Computed values

We ran r2SCAN+rVV10 on KNdCl4 (space group P4/mmm) and found that its shear modulus is 16 GPa and its Young's modulus E is 42 GPa.

When MgPbO3 (space group R-3) is calculated with r2SCAN meta-GGA, the E_f is -1.77 eV/atom.